[rev-vdW-DF2] Cu in place of one Zr atom 4.3 Å below the Si-terminated ZrSi2(021) surface, axes c < a < b, Cu relaxes off the site: height of Cu above the clean surface's top atoms = -4.19 Å, displacement of Cu from the lattice site = 0.80 Å, distance from Cu to the nearest Si = 2.35 Å, Bader charge of Cu = -0.12 e, largest displacement of a host atom = 0.22 Å
[rev-vdW-DF2] Cu-doped Mo(100) (one substitutional dopant, site 3.0 Å below the surface): height of Cu above the clean surface's top atoms = -3.08 Å, displacement of Cu from the lattice site = 0.06 Å, distance from Cu to the nearest Mo = 2.69 Å, Bader charge of Cu = -0.29 e, largest displacement of a host atom = 0.20 Å